Simulation summary

The (10-11) surface of WTiN2 (P-6m2) was studied in r²SCAN, where its surface energy equals 2.69 J/m2.
RhFe6NiSr8O24 (P4/mmm) was studied in r²SCAN, where its largest atomic moment equals 3.01 μB, its magnetisation equals 0.65 T, its size of the spin polarisation at Fermi level equals 24 % and its lead of parallel spins over the best other order equals 26 meV per magnetic atom.
Within r2SCAN+rVV10, Sn2KCsO3 (R-3m) is found to have a theoretical band gap of 1.07 eV.
Within r²SCAN, Lu5Ge3 (P63/mcm) is found to have a magnetic moment of 0.00 μB/atom.
magnesium telluride (MgTe) (P42/mnm) was studied in r²SCAN, where its density equals 3.58 g/cm³, its energy above competing phases equals 33 meV/atom and its cohesive energy equals 3.02 eV/atom. When MgTe (phase not stated) is measured, the cohesive energy is 132 kcal/mol, or 2.86 eV per atom (four-coordinate structure). When MgTe (wurtzite, P63mc) is measured, the density is 3.86 g/cm³ (calculated (X-ray) density).
The (01-13) surface of V2Ti4O9 (P-3c1) was studied in r²SCAN, where its surface energy equals 1.44 J/m2.
AuScO2 (R-3m) was studied in HSE06, where its theoretical least direct gap equals 2.95 eV.
AlIn3As4 (P-43m) was studied in r2SCAN+rVV10, where its theoretical band gap equals 0.73 eV.
BeGeAs2 (Pna21) was studied in a fit to the RPA's screening (on r2SCAN's bands), where its inverse range of the screening equals 1.23 Å⁻¹.
Within r2SCAN+rVV10, CdMg8Na7OF23 (Pm) is found to have a theoretical band gap of 4.04 eV.
CaSr2Li2Na2Si2N6 (Cm) was studied in r²SCAN, where its shear modulus equals 42 GPa and its Young's modulus equals 107 GPa.
K2BiInS4 (P2/c) was studied in r2SCAN+rVV10, where its bulk modulus equals 48 GPa.
Mn2Co5Ir13 (R3m) was studied in r²SCAN, where its density equals 17.96 g/cm³, its energy above competing phases equals 71 meV/atom, its cohesive energy equals 6.18 eV/atom and its states at Fermi level equals 0.83 per eV per atom.
Hf3InRb4SbO12 (P3m1) was studied in G0W0 from r2SCAN (with r2SCAN's spin-orbit coupling added), where its theoretical least direct gap by G0W0 with spin-orbit coupling equals 5.41 eV and its theoretical excess of the least direct gap over the band gap by G0W0 with spin-orbit coupling equals 0.00 eV.
The (112) surface of Bi2Cs4O5 (Cmcm) was studied in r2SCAN+rVV10, where its surface energy equals 0.26 J/m2.
Within r²SCAN, the (331) surface of ScZrRu2 (Fm-3m) is found to have a surface energy of 2.46 J/m2.
Sc2Ac2PbS7 (Cmc21) was studied in r2SCAN+rVV10, where its volume equals 25.4 Å³/atom.
Be3Pd4Si (Im-3m) was studied in r²SCAN, where its bulk modulus equals 191 GPa.
Within r²SCAN, the (10-14) surface of BiGaB2O6 (R-3) is found to have a surface energy of 0.55 J/m2.
Ga15AgO16F16 (P2) was studied in r2SCAN+rVV10, where its magnetic moment equals 0.00 μB/atom.
Mo3Hf13N16 (Cmmm) was studied in r²SCAN, where its bulk modulus equals 240 GPa.
TaTiP2 (R-3m) was studied in r²SCAN, where its formation energy equals -0.58 eV/atom.
Within B3LYP, Cu16PbSi7O24 (Pm) is found to have a largest atomic moment of 0.54 μB, a magnetisation of 0.00 T and a lead of parallel spins over the best other order of -4 meV per magnetic atom.
Na3Mo3Sb2As (P21/m) (no spin) was studied in r2SCAN+rVV10, where its density equals 5.54 g/cm³, its cohesive energy equals 3.65 eV/atom and its states at Fermi level equals 0.209 per eV per atom.